{"formula": "ZnS", "sg": "No. 216", "case": "(111) ISF, with 2×10²⁰ free holes per cm³", "xc": "PBEsol on r2SCAN geometries", "remark": "not checked against measurements", "fault energy [mJ/m²]": 13.0}
{"formula": "gaseous CHCCHCCHCHO", "case": "10 Pa in 100 Pa of N2", "xc": "unimolecular rate theory on ωB97M(2)//PBE0-D3(BJ)", "remark": "the same calculation in ωB97M-V missed its lab check on main-group rates; faster routes may be missing", "log10 of an upper bound on the total one-step unimolecular decomposition rate in s⁻¹ (100 °C)": -22.3, "log10 of an upper bound on the total one-step unimolecular decomposition rate in s⁻¹ (200 °C)": -13.6, "log10 of an upper bound on the total one-step unimolecular decomposition rate in s⁻¹ (300 °C)": -7.8, "log10 of an upper bound on the total one-step unimolecular decomposition rate in s⁻¹ (400 °C)": -3.9, "temperature at which an upper bound on the total one-step unimolecular decomposition rate reaches 0.01 s⁻¹ [°C]": 465}
{"formula": "F interstitial in amorphous In-Zn-O (In:Zn = 2:1)", "case": "at a site where it rests at charge -1 as a fluoride ion, with F bonded to Zn at 2.05 Å, In at 2.25 Å, Zn at 2.34 Å, Fermi level at the conduction band minimum, against ½F2", "xc": "HSE06", "remark": "a learned potential made the glass; not checked against measurements; one site in one model", "formation energy (charge -1) [eV]": -2.85}
{"formula": "SiO2 on Si(110)", "case": "O atom (bonded to 1 H at 1.00 Å and 2 Si at 1.74 Å; bonded to the added H; 2.6 Å into the amorphous SiO2 from the interface) at interstitial H (charge +1; 3.0 Å into the amorphous SiO2 from the interface) in a stack", "xc": "HSE06 ΔSCF", "remark": "atoms' shifts narrowly missed their lab check; one small model of the interface", "core-level O 1s binding-energy shift (relative to the mean line inside the amorphous SiO2 without the defect) [eV]": 3.21}
{"formula": "Si(CH3)2(OC(CH3)(CHC(CH3)(O))) adsorbed on the Ir(111) surface", "xc": "RPBE//rev-vdW-DF2", "remark": "the same calculation in rev-vdW-DF2 missed its lab check", "formation energy (against CH4(g), H2O(g), SiH4(g) and H2(g)) [eV]": 6.11}
{"formula": "the aqueous oxidation of the Si-Si bond of SiH(OSiH3)2-SiH3 (a cluster model of silicon's native oxide) by H2O2", "case": "3 further explicit waters, etchant at 1 mol/L, multistep oxidation", "xc": "PBE0-D3(BJ)/SMD//B3LYP-D4", "remark": "this method missed its lab check; in ωB97M-V/SMD it lies below a neighboring minimum, so is no barrier from that side", "Gibbs energy of the first transition state relative to the separated reactants (Si-O forms and H transfer, 25 °C) [kJ/mol]": 62.6}
{"formula": "CH2CNH adsorbed on Si-terminated NiSi2(111)", "xc": "RPBE//rev-vdW-DF2", "remark": "the same calculation in rev-vdW-DF2 missed its lab check on binding energies", "harmonic free energy of adsorption at 10 Pa (200 °C) [eV]": 0.31, "harmonic free energy of adsorption at 10 Pa (300 °C) [eV]": 0.60, "harmonic free energy of adsorption at 10 Pa (400 °C) [eV]": 0.89}
{"formula": "a-Al2O3 (7.2 OH/nm²)", "case": "reaction [C6H5N]H* + AlMe2(OiPr) → [C6H5N]AlMe(OiPr)* + CH4 (AlMe2(OiPr) = isopropoxodimethylaluminium) at a full inhibitor layer of aniline (bound by aniline + OH* → C6H6N* + H2O; 4.5 per nm²), less one molecule per cell,, 1.11 nm² cell, gas at 10 Pa", "xc": "transition-state theory on HSE06-D3(BJ)//r2SCAN+rVV10", "remark": "not checked against measurements; one patch of a glass that a learned potential made; the slab has a lower form; with estimated vibrations", "log10 of the rate constant of the reaction from the adsorbed state in s⁻¹ (250 °C)": 3.1}
{"formula": "substrate-free Hf0.5Zr0.5O2 film with a thickness of 5 cation layers, cut parallel to the (111) plane of the polar Pca21 crystal", "case": "polar axis c, Hf and Zr in alternate planes, with 2 × (O replaced by NH) on each face per 45 Å² cell", "xc": "r2SCAN+rVV10", "remark": "not checked against measurements; includes the effect of the field from its faces' net charge", "excess energy per surface area (mean of both faces, relative to the crystal and free NH3 and H2O at 0 K) [J/m²]": 2.349, "energy relative to the bulk monoclinic (P21/c) phase and free NH3 and H2O at 0 K [meV per cation]": 704.0, "energy change from the bare film (per O replaced by NH, taking up NH3 and giving off H2O, negative if favorable) [eV]": 0.972}
{"formula": "Si0.5Ge0.5(100)(2×1) with one H per dimer atom", "case": "etch step (*Ge)2Ge(OH)2 + H2O(g) → (*Ge)Ge(OH)3 + *GeH (H2O breaking the Ge-Ge back bond; once the site has reacted with 1 H2O), 1.22 nm² cell", "xc": "r2SCAN+rVV10", "remark": "this method missed its lab check on barriers; one random arrangement of the alloy", "activation barrier (from the adsorbed state) [eV]": 1.55, "transition-state energy (relative to the separated reactants) [eV]": 1.05, "reverse barrier [eV]": 0.90}
{"formula": "amorphous InGaZnO4 of low density (5.24 g/cm³)", "case": "O atom (bonded to 3 Ga and 1 Zn; 2.86 Å from the defect) at an O vacancy (charge 0; the missing O was bonded to 2 In and 1 Ga; nearest metals In at 1.7 Å, In at 1.8 Å, Ga at 2.2 Å, Ga at 2.9 Å and In at 3.4 Å)", "xc": "LAK on r2SCAN geometries", "remark": "such values missed their lab check; a learned potential made the glass", "quadrupole coupling C_Q of ¹⁷O [MHz]": -2.53}
{"formula": "reaction H2* → 2 H* on Si-terminated hexagonal MoSi2(10-11)", "xc": "RPBE//rev-vdW-DF2", "activation barrier from the adsorbed reactant [eV]": 0.80, "energy of the transition state relative to the gas-phase reactant [eV]": 0.81}
{"formula": "La2B3Br", "sg": "No. 187", "case": "r2SCAN structure", "xc": "r2SCAN + Boltzmann transport with a constant mean free path", "remark": "not checked against measurements", "transverse orbital magnetoresistance Δρ/ρ (averaged over three axes, with field times mean free path at 100 T nm) [%]": 4.5, "transverse orbital magnetoresistance Δρ/ρ (averaged over three axes, with field times mean free path at 1000 T nm) [%]": 100, "longitudinal orbital magnetoresistance Δρ/ρ (averaged over three axes, with field times mean free path at 100 T nm) [%]": 2.0, "longitudinal orbital magnetoresistance Δρ/ρ (averaged over three axes, with field times mean free path at 1000 T nm) [%]": 30}
{"formula": "a shorted capacitor of polar (Pca21) ZrO2 (001) between W-ended WN(0001) electrodes", "case": "8 cation planes thick, NiAs-type WN strained to fit the film, abrupt single-domain model, polarization counted from cubic fluorite", "xc": "r2SCAN+rVV10", "remark": "not checked against measurements", "lower principal strain of the electrode to fit the film (positive if tensile) [%]": -6.8, "higher principal strain of the electrode to fit the film (positive if tensile) [%]": 3.3}
{"formula": "the gas-phase dissociative electron attachment e⁻ + Zn(OSiH3) → Zn + SiH3O⁻", "xc": "CCSD(T)//ωB97X-D3(BJ)", "remark": "not checked against measurements", "thermochemical threshold energy at 0 K [eV]": -1.06}
{"formula": "dehydrated a-SiO2 (strained, exposed Si sites, 1.4 free OH nm⁻²)", "case": "O atom (in C3H5O2; bonded to C) of reacted EtCOOH (split into C3H5O2 (on Si) and H (on O)), coverage 0.69 per nm²", "xc": "r2SCAN on r2SCAN+rVV10 geometries", "remark": "one small patch, and a learned potential made the glass; the surface is metastable, as it has a lower form; other products may be lower", "Bader charge of O (ground state) [e]": -1.20, "Bader charge of O (with the core hole, counting its charge) [e]": -0.67, "adsorbate's gain of Bader electrons with the core hole (which overstates the charge transfer)": 0.09}
{"formula": "gaseous SnH2F", "case": "name: fluorodihydridotin", "xc": "binary-encounter-Bethe (BEB) theory on Hartree-Fock orbitals with an ωB97M-V threshold", "remark": "not checked against measurements", "total electron-impact ionization cross section at 10 eV [Å²]": 0.125, "total electron-impact ionization cross section at 12 eV [Å²]": 0.381, "total electron-impact ionization cross section at 15 eV [Å²]": 0.948, "total electron-impact ionization cross section at 20 eV [Å²]": 2.14, "total electron-impact ionization cross section at 30 eV [Å²]": 3.87, "total electron-impact ionization cross section at 50 eV [Å²]": 5.11}
{"formula": "Ge(111) surface covered with adsorbed chlorine", "case": "reaction SiH3(g) + Cl* → SiH3Cl(g) (abstraction by a radical) at a surface Ge atom, 1.25 nm² cell", "xc": "HSE06-D3(BJ)//r2SCAN+rVV10 with a ωB97M-V cluster correction", "remark": "r2SCAN+rVV10 missed its lab check on barriers", "activation barrier (from the adsorbed state) [eV]": 0.21, "transition-state energy (relative to the separated reactants) [eV]": 0.03}
{"formula": "reaction WCl6* + Si* → WCl5* + SiCl* on Si-terminated tetragonal WSi2(112)", "xc": "r2SCAN+rVV10//rev-vdW-DF2", "remark": "this method puts whole depositions too far uphill", "reaction energy (each species adsorbed separately) [eV]": -1.08}
{"formula": "asymmetric 33.6° grain boundary (-2 -13 5)/(-3 -3 2) (Σ33) in CsCl-type IrAl", "xc": "LAK + Landauer transport", "remark": "the same calculation in r2SCAN missed its lab check on pure metals' clean boundaries; a lower structure may exist; a form of nearly equal energy has another resistance; may not be converged", "specific resistance [fΩ m²]": 10.7, "mean electron reflection probability (incident from the (-2 -13 5) grain) [%]": 75.5, "mean electron reflection probability (incident from the (-3 -3 2) grain) [%]": 75.0, "Landauer conductance per area [×10¹⁵ S/m²]": 0.07036}
{"formula": "gas-phase dissociative ionization e⁻ + Mo(EtCp)(CO) → Mo(EtCp) + CO⁺ + 2 e⁻", "xc": "r2SCAN-D4//ωB97X-D3(BJ)", "remark": "not checked against measurements", "thermochemical threshold energy at 0 K [eV]": 16.31}
{"formula": "an isolated pair of neutral Ag and Cs atoms", "case": "lowest electronic state found", "xc": "scalar-relativistic r2SCAN", "highest occupied orbital energy (0.8 Å apart) [eV]": -2.74, "highest occupied orbital energy (0.9 Å apart) [eV]": -2.76, "highest occupied orbital energy (1 Å apart) [eV]": -3.07, "highest occupied orbital energy (1.1 Å apart) [eV]": -3.22, "highest occupied orbital energy (1.2 Å apart) [eV]": -3.23, "highest occupied orbital energy (1.3 Å apart) [eV]": -3.19}
{"formula": "gas-phase reaction SiH3(NiPr2) + H2O → SiH3(OH) + HNiPr2", "xc": "r2SCAN-D4//PBE0-D3(BJ)", "remark": "not checked against measurements", "reaction enthalpy at 298 K [kJ/mol]": -48.2}
{"formula": "polar orthorhombic (Pca21) ZrO2 with Ce on 6.25% of the cation sites", "case": "(001) film at +3% biaxial strain, one quasi-random Zr30Ce2O64 cell", "xc": "r2SCAN+rVV10", "mean Bader charge of Ce [e]": 2.42, "mean Bader charge of Zr [e]": 2.69, "mean Bader charge of O [e]": -1.34}
{"formula": "gaseous HfCl3(acac)", "case": "name: (acetylacetonato)trichlorohafnium", "xc": "ωB97X-D3(BJ)", "shortest Hf-Cl distance (center to ligand) [Å]": 2.346, "longest Hf-Cl distance (center to ligand) [Å]": 2.365, "shortest Hf-O distance (center to ligand) [Å]": 2.057, "longest Hf-O distance (center to ligand) [Å]": 2.131, "smallest Cl-Hf-Cl angle [degrees]": 99, "largest Cl-Hf-Cl angle [degrees]": 117}
{"formula": "reaction RuOF4(g) + (CH3)2NNH2(g) → Ru(s) + CF2O(g) + HCN(g) + 5/2 H2(g) + 1/2 N2(g) + 2 HF(g)", "xc": "CCSD(T) with measured sublimation enthalpies", "reaction enthalpy at 298 K [eV]": -4.04}
{"formula": "the gas-phase ligand exchange Ir(MeCp)(cod) + AlH3 → IrH(cod) + AlH2(MeCp)", "case": "cod: 1,5-cyclooctadiene", "xc": "ωB97M-V//ωB97X-D3(BJ)", "remark": "not checked against measurements; one step's saddle wasn't found in DFT", "transition-state enthalpy at 298 K (relative to the separated reactants, singlet path, step 1 of 2) [kJ/mol]": 30.5}
{"formula": "hydrogenated amorphous silicon carbonitride (a-SiCN:H, 39 at.% H, Si36N22C28H54 cell)", "case": "reaction Si-N + CH3OH → Si-OCH3 + H-N of one molecule with one Si-N bond, at one 1.76 Å bond picked as typical, with the attacked Si bonded to 4 N, and the leaving N to 1 H and 2 Si at angles of 112° and 113° to the bond", "xc": "rev-vdW-DF2 on r2SCAN+rVV10 geometries", "remark": "barely checked against measurements; the glass is a bond-switching model; probably about 0.2 eV too low, to judge by coupled cluster on molecules; the highest of 2 saddles", "transition-state energy (relative to the free gas and the empty glass) [eV]": 2.30, "activation barrier (from the molecule's lowest state beside the bond) [eV]": 2.92}
{"formula": "gas-phase reaction Ga(NMe2)(OH)2 → Ga(OH)2 + NMe2", "xc": "r2SCAN-D4//PBE0-D3(BJ)", "remark": "not checked against measurements", "bond dissociation enthalpy at 298 K [kJ/mol]": 273.1}
{"formula": "wurtzite CdSe", "sg": "No. 186", "case": "Cr in an interstitial position (Cr_i)", "xc": "r2SCAN+rVV10", "remark": "a lower state may be missing", "unpaired electrons (charge +2)": 4, "unpaired electrons (charge +1)": 5, "local moment on the Cr atom (charge +2, in its PAW sphere) [μB]": 3.49, "local moment on the Cr atom (charge +1, in its PAW sphere) [μB]": 3.90}
{"formula": "the gas-phase dissociative electron attachment e⁻ + Si2H5 → SiH3SiH⁻ + H", "xc": "B2GP-PLYP-D3(BJ)//ωB97X-D3(BJ)", "remark": "not checked against measurements", "thermochemical threshold energy at 0 K [eV]": 1.47}
{"formula": "m-HfO2", "case": "Te at the O position (Te_O), on the O site with 3 Hf neighbours at a mean 2.08 Å, net spin 1 μB at charge +3 and 0 μB at charge +2, in a metastable form at charge +3", "xc": "HISS", "remark": "it has rearranged away from the named sites; one charge is never the lowest (negative U); such barriers missed their lab check, and real ones can be far lower", "classical capture barrier from the configuration-coordinate curves (electron capture at charge +3) [eV]": 2.36, "Marcus capture barrier (electron capture at charge +3) [eV]": 2.30}